Computed values

Crystal  Space group  System  Functional  Result
R8 germanium  #148  -  AM05  N(E) within ~0.2 eV of E_F 0.132 states/eV per atom
L12 MnPt3  Pm-3m  (111) surface, 6.7 Å film  PBEsol  N(E) within ~0.2 eV of E_F 1.115 states/eV per atom; spin polarisation in the vicinity of the Fermi level 1.66 %; maximum site-projected spin moment 3.939 μ_B